Simulation summary

crystal & space group & method & remark & enthalpy of mixing ΔH$_{mix}$ from the P2/c end members TiCl$_4$ and ZrCl$_4$ [meV atom⁻¹] \\
\hline
Cl8 Ti1 Zr1 & P2, monoclinic & PBE+D2 & doubtful: it includes the strain energy of another functional's geometry & 1.758 \\